Calculated properties

adsorbed SiH2I2 on the clean p(2×2)-reconstructed Si0.5Ge0.5(100) surface with buckled dimers (coverage 0.82 per nm², reacted: split into SiH2I (on Ge and Si) and I (on Si), 1 I-Si bond opened) was studied in HSE06-D3//r2SCAN+rVV10 (remark: the same calculation in r2SCAN+rVV10 missed its lab check; one random arrangement of the alloy; other products may be lower), where its reaction energy for chemisorption from the gas, with reaction at the surface (negative = exothermic) equals -3.06 eV.